Computed values

| formula | symmetry | system | functional | remark | result |
|---|---|---|---|---|---|
| FeMg2Rh4Zr | P4/mmm, no. 123 | Ca-on-Mg substitution (Ca_Mg) (site 2 of 2), substituted fraction x = 1/8 | r2SCAN+rVV10 | doubtful: it includes the strain energy of another functional's geometry | substitution energy 1.4 eV |
| O3W | Pbcm, no. 57 | S-on-O substitution (S_O) (site 1 of 3), substituted fraction x = 1/24 | DFT (LDA) | doubtful: it includes the strain energy of another functional's geometry | substitution energy 3.9 eV |
| MgPd4Sn2Y | R-3m, no. 166 | (11-20)-oriented surface, thickness t = 6.9 Å | DFT-PBEsol | - | calculated band gap 0.0 eV |
| Se4SnTi | P2/c, no. 13 | - | MACE-MPA-0+D3(BJ) (machine-learned potential) | - | shear modulus (Hill average) 17.41 GPa; Young's modulus (Hill average) 44.21 GPa; Poisson's ratio (Hill average) 0.269 |
| MoNTi | P4/nmm, no. 129 | (100)-oriented surface, thickness t = 7.6 Å | DFT-r2SCAN | - | work function 3.5 eV |
| Ba2InZn | - | (110) film, approximately 14 Å thick, with Y on the outermost Ba sites | HSE03 | doubtful | density of states within about 0.2 eV of the Fermi level 0.517 states/eV per atom |
| Ag5Al7 | P2/m, no. 10 | neutral Ag-on-Al antisite (Ag_Al) (next to 2 Ag and 10 Al), 24-atom simulation cell, Al-rich chemical potentials | DFT-HSE06 | doubtful: it includes the strain energy of another functional's geometry | defect formation energy 0.0 eV |
| AgAu | P-6m2, no. 187 | (11-20)-oriented surface, thickness t = 7.1 Å | WC | - | work function 4.8 eV |